DFT results

ordered Hf0.5Zr0.5O2 in P2_1, No. 4, Cr_i center, an ordered alloy, with the pure elements as reservoirs by HSE06 (remark: a lower state may be missing; a hybrid suits this metal reservoir poorly; not checked against measurements) => formation energy with Fermi level at valence band top (charge -1) 9.55 eV, formation energy with Fermi level at valence band top (charge -2) 14.65 eV
bare InP(110), etch step COF2(g) → COF (on 1 P) + F (on 1 In) (COF2 breaking its C-F bond), 1.47 nm² cell by RPBE//r²SCAN+rVV10 (remark: not checked against measurements; the path starts from an adduct; the saddle covers only a later part of the step) => activation barrier (from the adsorbed state) 0.03 eV, transition-state energy (relative to the separated reactants) 0.11 eV, overall barrier (largest rise from any state to a later one) 0.11 eV
aqueous Si-O hydrolysis of Si(OH)3-OPO(OH)2 with H3PO4 as helper (cluster model of phosphosilicate glass), 3 further explicit waters, etchant at 1 mol/L, associative path by LC-ωPBE-D3(BJ)/SMD//B3LYP-D4 (remark: this method missed its lab check) => Gibbs energy of the reactant complex relative to the separated reactants (25 °C) -17.8 kJ/mol, Gibbs energy of the product complex relative to the separated reactants (25 °C) -8.1 kJ/mol
diamond(111), with one H on each top C atom, ordered monolayer of the alkyne C14H26 (C-H* + R-C≡CH → C-CH=CHR*, R = dodecyl) by r²SCAN+rVV10 on rev-vdW-DF2 geometries (remark: this kind of calculation missed its lab check) => packing density with the lowest energy per molecule (out of 3.65, 4.56 and 5.21) 4.56 molecules/nm²
α-Al2O3 in R-3c, interstitial Ta, in its lowest form at each charge by DD-r²SCAN (remark: not checked against measurements) => relaxation volume (charge +1, Fermi level at the valence band top) 21.9 Å³, relaxation volume (charge +1, Fermi level at the conduction band bottom) 30.0 Å³
a 4-atom Zn cluster on α-cristobalite SiO2(101) with 2.4 OSiMe3 and 2.4 OH per nm², lowest form found, unreacted with the surface by PBEsol (remark: the same calculation in r2SCAN+rVV10 missed its lab check) => energy per atom relative to the bulk metal 1.17 eV, binding energy per atom against free atoms (positive if bound) 0.41 eV, energy to split into adsorbed clusters of 2 and 2 atoms 1.06 eV
polar orthorhombic (Pca21) ZrO2 with Y on 3.12% of the cation sites and V on 3.12% of the cation sites, stress-free, one quasi-random Zr30YVO64 cell, uniform polarization reversal with the polar and spacer layers swapping roles by r²SCAN+rVV10 (remark: not checked against measurements) => switching barrier 25.2 meV per formula unit, energy of the reversed state relative to the start, with the dopants left in place -0.8 meV per formula unit, spontaneous polarization (half the charge switched along c) 48.4 μC/cm²
a-InGaZnO (In:Ga:Zn = 1:4:1), Ga atom (bonded to 4 O; 3.81 Å from the defect) at an O vacancy with one H 3.1 Å away (charge -1; as H on metal; the missing O was bonded to 3 Ga; the metals nearest to the vacant site are Ga at 1.6 Å, Ga at 2.3 Å, Ga at 2.6 Å, Ga at 3.0 Å and Zn at 3.2 Å) by r2SCAN (remark: such values missed their lab check; a learned potential made the glass; it may ionize in a larger cell; metals trap two of the electrons, and in HSE06 such forms are almost never as stable as charge +1; includes a lasting rearrangement of the glass) => quadrupole coupling C_Q of ⁷¹Ga 36.0 MHz, field-gradient asymmetry η 0.27
c-silicon, Be_Si center, charge -1, spin 1/2, about Cs symmetry, nucleus: Si with 4 Si at 2.36 to 2.38 Å, 5.78 Å from the atom with the most spin, mean of 2 alike by DD-PBE0 on HSE06 geometries (remark: probably depends on the cell's size; the isotropic part lacks core polarization) => isotropic ²⁹Si hyperfine coupling a -9.12 MHz, axial ²⁹Si hyperfine coupling b (A∥ = a + 2b) -4.49 MHz
a-InGaZnO (In:Ga:Zn = 1:3:6), defect-free by r2SCAN (remark: such values missed their lab check; a learned potential made the glass) => mean size of the quadrupole coupling C_Q of ¹⁷O (mean over 8 quenched samples) 3.58 MHz, mean size of the quadrupole coupling C_Q of ¹⁷O (lowest of 8 quenched samples) 3.25 MHz, mean size of the quadrupole coupling C_Q of ¹⁷O (highest of 8 quenched samples) 3.85 MHz, scatter (1σ) of the mean size of the quadrupole coupling C_Q of ¹⁷O (over 8 quenched samples) 0.21 MHz, mean size of the quadrupole coupling C_Q of ⁶⁷Zn (mean over 8 quenched samples) 22.3 MHz, mean size of the quadrupole coupling C_Q of ⁶⁷Zn (lowest of 8 quenched samples) 20.5 MHz
rhombohedral indium gallium zinc oxide in R3m, No. 160, Ti_i center by HSE06 (remark: a lower state may be missing; less sure for a partly filled d or f shell; the host's gap may be too narrow; the guest may have taken a host atom's site; this method missed its lab check) => transition level above valence band (+4/+3) 2.50 eV
bare Ir(111), reaction Et* → CH2=CH2* + H* (ligand's decomposition on a metal; following C2H6 → Et* + H), 1.02 nm² cell by r²SCAN+rVV10 => zero-point correction to the activation barrier -0.13 eV, zero-point correction to the reaction energy -0.09 eV